DFT results

| compound | space group | case | method | atomic volume [Å3/atom] |
|---|---|---|---|---|
| Cr2Rh3 | I4/mmm | - | MS0 | 12.7 |
| rhombohedral PbTl2Se2O8 | R-3m, no. 166 | - | r2SCAN+rVV10 | 16.0 |
| rhombohedral Au3NiSn3 | R-3, no. 148 | - | DFT-r2SCAN | 20.4 |
| B4BiAsSb2 | Amm2 | - | DFT-PBEsol | 17.3 |
| tetragonal Ag4InSn2Sb | I4/mmm, no. 139 | - | r2SCAN+rVV10 | 23.2 |
| orthorhombic CuAsTe | Pbcn, no. 60 | - | DFT-PBEsol | 24.2 |
| SrCaMg2Ag4 | Pmm2 | - | DFT-PBEsol | 23.5 |
| triclinic CsIBr6 | P-1, no. 2 | started as P1 | SevenNet-0+D3(BJ) (machine-learned potential) | 38.3 |